Task: estimate the r2SCAN result for Cr3RuRh4 in I4/mmm.
Answer: plasma frequency 4.61 eV, rms Fermi velocity 3.82 ×10⁵ m/s, resistivity times mean free path 9.58 ×10⁻¹⁶ Ω m², lowest plasma frequency 3.57 eV, highest plasma frequency 5.04 eV and resistivity times mean free path along best axis 7.88 ×10⁻¹⁶ Ω m²

Q: What does r2SCAN give for Au$_4$LaSb in F$\bar{4}$3m?
A: The colour CIELAB (L*) is 81, the colour CIELAB (a*) is -3, the colour CIELAB (b*) is -2 and the colour CIELAB (C*) is 4.

Q: What does HSE06 give for CaSr$_4$S$_5$ in I4/mmm?
A: The theoretical least direct gap is 3.47 eV and the theoretical band gap with spin-orbit coupling is 3.38 eV.

Task: estimate the r2SCAN result for Ga$_2$Au$_3$Pd in C2/m.
Answer: permittivity at 633 nm (ε1) -16 and permittivity at 633 nm (ε2) 18

Q: What does r2SCAN give for Sn$_3$Au$_5$Ca$_4$ in Cm?
A: The states at Fermi level with spin-orbit coupling is 0.36 per eV per atom.

Task: estimate the HSE06 result for NpTlH$_2$F$_8$ in P$\bar{1}$.
Answer: theoretical band gap 3.33 eV

Q: What does r2SCAN give for Ag$_5$LaS$_4$ in C2/m?
A: The bulk over shear modulus is 4.46, the longitudinal sound speed is 3.54 km/s, the transverse sound speed is 1.47 km/s, the mean sound speed is 1.66 km/s, the Debye temperature is 176 K and the minimum lattice thermal conductivity is 0.46 W/(m K).

Task: estimate the r2SCAN result for Zn$_4$Mg$_2$Ba$_3$ in C2/m.
Answer: colour CIELAB (L*) 83, colour CIELAB (a*) 1, colour CIELAB (b*) 7 and colour CIELAB (C*) 7